formula & symmetry & system & theory & harmonic wavenumber [cm-1] & harmonic wavenumber (64-site cell, one k-point) [cm-1] & harmonic wavenumber (¹³C in place of ¹²C at the defect's C) [cm-1] \\
\hline
diamond cubic elemental silicon & Fd-3m & substitutional C adjacent to substitutional Sn (C_Si–Sn_Si), charge 0, C3v symmetry, local vibrational mode: the highest of 2, 2-fold degenerate & r2SCAN & 632 & 628 & 612 \\